compound & space group & system & method & remark & result \\
\hline
δ-Al$_{3}$Ni$_{2}$ & - & point defect $\mathrm{Ru_{Ni}}$, substitution level 1/12 & HSE06 & - & energy of substitution 0.4 eV \\
Sr$_{2}$PdCuAs$_{4}$ (010) & Amm2 & 11.0-Å-thick slab & vdW-DF-cx & - & calculated bandgap energy 0.0 eV \\
CoTeBr & C2/m & - & optPBE-vdW & doubtful: it includes the strain energy of another functional's geometry & formation energy -0.4 eV atom⁻¹ \\
YAu$_{2}$Al$_{4}$Si & P4/nmm & point defect $\mathrm{Si_{Au}}^{×}$ (5-fold site), 32 atoms/cell & HSE03 & - & DOS near E$_{F}$ (about ±0.4 eV) 0.253 states/eV per atom \\
In$_{5}$Ga$_{3}$Te$_{4}$Se$_{4}$ & Cm & - & mBEEF & - & calculated bandgap energy 0.6 eV \\
Sc$_{5}$NO$_{5}$ & C2/m & point defect $\mathrm{v_{O}}^{×}$ (site 3 of 3), 33 atoms/cell & PBEsol & - & DOS near E$_{F}$ (about ±0.4 eV) 0.258 states/eV per atom \\
Ag$_{3}$Cu$_{2}$Al$_{3}$ (11$\bar{2}$0) & R3m & 5.7-Å-thick slab & HSE12s & - & electron work function 4.0 eV \\
LaY$_{4}$Al$_{2}$ & - & thin (11$\bar{2}$0)-oriented layer, thickness ≈ 8 Å, indices referred to the ordered cell, Ga substituted for the outermost Al & PBEsol & - & electron work function 3.3 eV \\
VSnO$_{2}$ & R$\bar{3}$m & point defect $\mathrm{Bi_{Sn}}$, substitution level 1/7 & r2SCAN & - & length of lattice vector a 3.099 angstrom; unit-cell parameter c 19.88 angstrom; mean dopant-site bond length (CN = 2) 2.324 angstrom; change in cell volume per atom 1.976 % \\
zinc-blende MgSe & - & - & LDA & - & harmonic mean of the directional hole effective masses 0.443 m₀ \\
HfNbMn$_{2}$ & P4/mmm & - & LDA & doubtful: it includes the strain energy of another functional's geometry & formation energy -0.2 eV atom⁻¹ \\
Pt$_{3}$Pd$_{2}$Zn$_{4}$ (11$\bar{2}$0) & P$\bar{3}$m1 & 4.3-Å-thick slab & r2SCAN & - & electron work function 4.9 eV \\
Ba$_{4}$Sb$_{3}$ & I$\bar{4}$3d & point defect $\mathrm{Sr_{Ba}}$, substitution level 1/16 & MS-B86bl & - & energy of substitution 0.2 eV \\
Ta$_{5}$Ru (010) & Cmmm & 20.5-Å-thick slab & LDA & - & electron work function 4.6 eV \\
FrPbCO3F & P-6m2 & neutral F interstitial, 28-atom cell, from the pure elements & PBEsol & - & formation enthalpy -0.5 eV \\
Co$_{2}$GaAl (110) & Fm$\bar{3}$m & 10.0-Å-thick slab & PBEsol & - & mean distance to the closest neighbouring atom 2.416 angstrom; z$_{max}$ − z$_{min}$ of the slab's atomic positions 8.333 angstrom; minimum interatomic distance 2.365 angstrom \\